Computed values

1. amorphous phase of InGaZnO4 (270 K/ps quench), In atom (neighbours O at 2.08, 2.15, 2.18 and 2.38 Å; nearest metal Ga at 2.99 Å; 1.13 Å from the defect) with the most spin in its sphere at an O vacancy (charge +1; the missing O was bonded to 2 In and 1 Ga; nearest metals In at 1.1 Å, In at 2.4 Å, Ga at 2.9 Å, Ga at 3.3 Å and Zn at 3.7 Å): r²SCAN (remark: not checked against measurements; a learned potential made the glass; the structure isn't a minimum in HSE06; this method's Ga and In couplings were 30 to 70% too small in two measured radicals; the isotropic part lacks core polarization; this form is never the stable one in HSE06) isotropic hyperfine constant A_iso of ¹¹⁵In 3143 MHz, ¹¹⁵In HFCC (smallest-magnitude principal component) 3084 MHz, ¹¹⁵In HFCC (intermediate-magnitude principal component) 3086 MHz, A_max(¹¹⁵In) (hyperfine principal value of largest magnitude) 3261 MHz